Simulation summary

RPBE//rev-vdW-DF2 predicts that NH₃ adsorbed on Co/Si-terminated CoSi₂(110) (surface cell area 1.21 nm²) (remark: not checked against measurements) has an average adsorption energy per adsorbate at a coverage of 0.8 nm⁻² (negative if bound) of -0.65 eV, an average adsorption energy per adsorbate at a coverage of 3.3 nm⁻² (negative if bound) of -0.43 eV and an average adsorption energy per adsorbate at a coverage of 4.9 nm⁻² (negative if bound) of -0.25 eV.
rev-vdW-DF2 predicts that a layer of adsorbed NH₃ on Si-terminated HfSi(210) (lattice parameters b < c < a) (surface cell area 1.07 nm²) (remark: not checked against measurements) has an average adsorption energy per adsorbate at a coverage of 6.5 nm⁻² (negative if bound) of -0.79 eV and an average adsorption energy per adsorbate at a coverage of 7.5 nm⁻² (negative if bound) of -0.72 eV.
RPBE//rev-vdW-DF2 predicts that CO adsorbed on Ni/Si-terminated NiSi(111) (surface cell area 1.16 nm²) (remark: not checked against measurements) has an average adsorption energy per adsorbate at a coverage of 0.9 nm⁻² (negative if bound) of -0.40 eV, an average adsorption energy per adsorbate at a coverage of 3.5 nm⁻² (negative if bound) of -0.63 eV, an average adsorption energy per adsorbate at a coverage of 5.2 nm⁻² (negative if bound) of -0.73 eV, an average adsorption energy per adsorbate at a coverage of 6.9 nm⁻² (negative if bound) of -0.59 eV, an average adsorption energy per adsorbate at a coverage of 8.6 nm⁻² (negative if bound) of -0.47 eV and an average adsorption energy per adsorbate at a coverage of 10.4 nm⁻² (negative if bound) of -0.36 eV.
optB88-vdW//rev-vdW-DF2 gives an adlayer of CO on Si-terminated tetragonal MoSi2(112) (1.24 nm² cell) (remark: not checked against measurements) an average adsorption energy per adsorbate at a coverage of 0.8 nm⁻² (negative if bound) of -0.75 eV.
r2SCAN+rVV10//rev-vdW-DF2 gives an adlayer of CO on Ru(10-15) (1.35 nm² cell) an average adsorption energy per adsorbate at a coverage of 15.5 nm⁻² (negative if bound) of -1.67 eV.
rev-vdW-DF2 gives the CO adlayer on the Mo/N-terminated β-Mo₂N(001) surface (surface cell area 1.08 nm²) (remark: not checked against measurements) an average adsorption energy per adsorbate at a coverage of 13.0 nm⁻² (negative if bound) of -1.30 eV.
RPBE//rev-vdW-DF2 gives an adlayer of NO on Si-terminated IrSi(011) (axes b < a < c) (surface cell area 1.57 nm²) (remark: not checked against measurements; lies above a mixture of thinner and denser layers in rev-vdW-DF2) an average adsorption energy per adsorbate at a coverage of 5.1 nm⁻² (negative if bound) of -0.89 eV.
rev-vdW-DF2 gives a layer of adsorbed NO on Si-terminated TiSi(210) (lattice parameters b < c < a) (surface cell area 0.97 nm²) (remark: not checked against measurements; the surface itself rearranges; at best metastable in rev-vdW-DF2; lies above a mixture of thinner and denser layers in rev-vdW-DF2) an average adsorption energy per adsorbate at a coverage of 8.2 nm⁻² (negative if bound) of -2.45 eV and an average adsorption energy per adsorbate at a coverage of 10.3 nm⁻² (negative if bound) of -2.20 eV.
RPBE//rev-vdW-DF2 predicts that an adlayer of AlCl on Mo(110) (1.12 nm² cell) (remark: not checked against measurements) has an average adsorption energy per adsorbate at a coverage of 0.9 nm⁻² (negative if bound) of -2.40 eV, an average adsorption energy per adsorbate at a coverage of 7.1 nm⁻² (negative if bound) of -2.43 eV, an average adsorption energy per adsorbate at a coverage of 8.9 nm⁻² (negative if bound) of -2.40 eV, an average adsorption energy per adsorbate at a coverage of 10.7 nm⁻² (negative if bound) of -2.21 eV, an average adsorption energy per adsorbate at a coverage of 11.6 nm⁻² (negative if bound) of -1.92 eV and an average adsorption energy per adsorbate at a coverage of 12.5 nm⁻² (negative if bound) of -1.70 eV.
rev-vdW-DF2 predicts that an adlayer of AlF on Al-terminated Al3Ti(110) (1.4 nm² cell) (remark: not checked against measurements; lies above a mixture of thinner and denser layers in rev-vdW-DF2) has an average adsorption energy per adsorbate at a coverage of 4.3 nm⁻² (negative if bound) of -1.91 eV.
optB88-vdW//rev-vdW-DF2 predicts that adsorbed AlCl on the (0001) surface of cobalt (surface cell area 0.85 nm²) (remark: not checked against measurements; lies above a mixture of thinner and denser layers in rev-vdW-DF2) has an average adsorption energy per adsorbate at a coverage of 3.5 nm⁻² (negative if bound) of -2.67 eV and an average adsorption energy per adsorbate at a coverage of 4.7 nm⁻² (negative if bound) of -2.70 eV.
r2SCAN+rVV10//rev-vdW-DF2 predicts that adsorbed PF₃ on the (111) surface of rhodium (surface cell area 1.01 nm²) (remark: a forced packing, past saturation; the slab's lower magnetic state isn't used) has an average adsorption energy per adsorbate at a coverage of 7.0 nm⁻² (negative if bound) of -1.67 eV.
rev-vdW-DF2 gives an adlayer of CH3 on Ru/Si-terminated CsCl-type RuSi(110) (0.97 nm² cell) (remark: not checked against measurements) an average adsorption energy per adsorbate at a coverage of 1.0 nm⁻² (negative if bound) of -1.84 eV, an average adsorption energy per adsorbate at a coverage of 4.1 nm⁻² (negative if bound) of -1.88 eV, an average adsorption energy per adsorbate at a coverage of 6.2 nm⁻² (negative if bound) of -1.82 eV, an average adsorption energy per adsorbate at a coverage of 7.2 nm⁻² (negative if bound) of -1.81 eV, an average adsorption energy per adsorbate at a coverage of 8.2 nm⁻² (negative if bound) of -1.78 eV and an average adsorption energy per adsorbate at a coverage of 9.3 nm⁻² (negative if bound) of -1.68 eV.
r2SCAN+rVV10//rev-vdW-DF2 gives an adlayer of AlCl on Ni(111) (0.85 nm² cell) (remark: not checked against measurements; a forced packing, past saturation) an average adsorption energy per adsorbate at a coverage of 11.8 nm⁻² (negative if bound) of -2.77 eV.
r2SCAN+rVV10//rev-vdW-DF2 gives an adlayer of AlCl on Al/Rh-terminated RhAl(110) (1.01 nm² cell) (remark: not checked against measurements; the surface itself rearranges) an average adsorption energy per adsorbate at a coverage of 9.9 nm⁻² (negative if bound) of -3.08 eV and an average adsorption energy per adsorbate at a coverage of 10.9 nm⁻² (negative if bound) of -2.79 eV.
RPBE//rev-vdW-DF2 predicts that an adlayer of chd on Al-terminated RuAl(100) (1.61 nm² cell, chd: 1,3-cyclohexadiene) (remark: not checked against measurements) has an average adsorption energy per adsorbate at a coverage of 0.6 nm⁻² (negative if bound) of -0.71 eV, an average adsorption energy per adsorbate at a coverage of 1.2 nm⁻² (negative if bound) of -0.69 eV, an average adsorption energy per adsorbate at a coverage of 1.9 nm⁻² (negative if bound) of -0.62 eV and an average adsorption energy per adsorbate at a coverage of 2.5 nm⁻² (negative if bound) of -0.56 eV.
optB88-vdW//rev-vdW-DF2 predicts that an adlayer of chd on Ir(111) (1.03 nm² cell, chd: 1,3-cyclohexadiene) (remark: not checked against measurements) has an average adsorption energy per adsorbate at a coverage of 1.0 nm⁻² (negative if bound) of -2.38 eV, an average adsorption energy per adsorbate at a coverage of 1.9 nm⁻² (negative if bound) of -2.24 eV and an average adsorption energy per adsorbate at a coverage of 2.9 nm⁻² (negative if bound) of -2.07 eV.
rev-vdW-DF2 predicts that an adlayer of NO on Si-terminated C49-TiSi2(021) (axes a < c < b) (1.36 nm² cell) (remark: not checked against measurements; at best metastable in rev-vdW-DF2) has an average adsorption energy per adsorbate at a coverage of 3.7 nm⁻² (negative if bound) of -2.65 eV.
r2SCAN+rVV10//rev-vdW-DF2 predicts that an adlayer of NH3 on Sc/Si-terminated ScSi(010) (axes c < a < b) (1.16 nm² cell) (remark: not checked against measurements) has an average adsorption energy per adsorbate at a coverage of 0.9 nm⁻² (negative if bound) of -1.09 eV and an average adsorption energy per adsorbate at a coverage of 3.4 nm⁻² (negative if bound) of -1.03 eV.
rev-vdW-DF2 predicts that CH₃ adsorbed on Al/Ir-terminated IrAl(110) (surface cell area 1.02 nm²) (remark: not checked against measurements; the surface itself rearranges; at best metastable in rev-vdW-DF2; a forced packing, past saturation) has an average adsorption energy per adsorbate at a coverage of 13.7 nm⁻² (negative if bound) of -0.99 eV.
r2SCAN+rVV10//rev-vdW-DF2 gives adsorbed NH₃ on the (111) surface of platinum (surface cell area 1.29 nm²) an average adsorption energy per adsorbate at a coverage of 0.8 nm⁻² (negative if bound) of -1.36 eV, an average adsorption energy per adsorbate at a coverage of 3.1 nm⁻² (negative if bound) of -1.10 eV and an average adsorption energy per adsorbate at a coverage of 4.7 nm⁻² (negative if bound) of -0.88 eV.
rev-vdW-DF2 predicts that an adlayer of NO on Si-terminated tetragonal WSi2(112) (1.24 nm² cell) (remark: not checked against measurements; the surface itself rearranges) has an average adsorption energy per adsorbate at a coverage of 3.2 nm⁻² (negative if bound) of -2.84 eV and an average adsorption energy per adsorbate at a coverage of 4.8 nm⁻² (negative if bound) of -2.84 eV.
r2SCAN+rVV10//rev-vdW-DF2 gives a cycloocta-1,5-diene adlayer on Cu(111) (1.41 nm² cell, cod: 1,5-cyclooctadiene) (remark: not checked against measurements) an average adsorption energy per adsorbate at a coverage of 0.7 nm⁻² (negative if bound) of -0.97 eV.
r2SCAN+rVV10//rev-vdW-DF2 gives an adlayer of NO on Al-terminated θ-CuAl2(001) (1.46 nm² cell) (remark: not checked against measurements; the surface itself rearranges) an average adsorption energy per adsorbate at a coverage of 5.5 nm⁻² (negative if bound) of -4.09 eV and an average adsorption energy per adsorbate at a coverage of 6.8 nm⁻² (negative if bound) of -3.97 eV.